Ti₂MoB₂ [P4/mbm, No. 127] | r²SCAN | absorptive part ε_2 of the interband dielectric function averaged from 800 to 2500 nm: 30
TaRh₂Pt₄ [C2/m, No. 12] | r²SCAN | absorptive part ε_2 of the interband dielectric function averaged from 800 to 2500 nm: 79
Ca₃Ag₄Ge₄ [Immm, No. 71] | r²SCAN | absorptive part ε_2 of the interband dielectric function averaged from 800 to 2500 nm: 24
Ca5InAl5 [P-6m2] | r²SCAN | absorptive part ε_2 of the interband dielectric function averaged from 800 to 2500 nm: 37
SrAu2Sb2 [P21/m] | r2SCAN+rVV10 | absorptive part ε_2 of the interband dielectric function averaged from 800 to 2500 nm: 20
ScWB₄ [Immm, No. 71] | r²SCAN | absorptive part ε_2 of the interband dielectric function averaged from 800 to 2500 nm: 24
MgCu₂Au₆ [C2/m, No. 12] | r²SCAN | absorptive part ε_2 of the interband dielectric function averaged from 800 to 2500 nm: 39
SrAl3Ge [I4mm] | r²SCAN | absorptive part ε_2 of the interband dielectric function averaged from 800 to 2500 nm: 22